WC gives ZnAgCdPt in P4mm (using the PtAuAgZn cell parameters) (remark: doubtful) an average band velocity magnitude at E$_{F}$ of 8.301 10⁵ m/s.